{"formula": "La3O4At", "sg": "P4/mmm", "xc": "HSE06", "formation energy [eV per atom]": -3.40}
{"formula": "Pd4Cu3Sn2", "sg": "C2/m", "case": "+2% biaxial strain parallel to (100)", "xc": "PBEsol", "average volume per atom [Å3/atom]": 15.0}
{"formula": "Cs2Cd2PBi", "sg": "P4mm", "case": "lattice parameters set to Cs2Cd2AsBi values", "xc": "r2SCAN", "nearest-neighbor distance averaged over all atoms [Å]": 3.170, "mean distance between the phosphorus site and the 4 closest atoms [Å]": 2.829}
{"formula": "CoPd2Ni6", "sg": "C2/m", "xc": "PBEsol", "total magnetic moment per atom [μB/atom]": 0.74}